CsCrTe$_{2}$ [C2/m, No. 12] by r²SCAN+rVV10 → largest spin moment on one atom 3.408 μB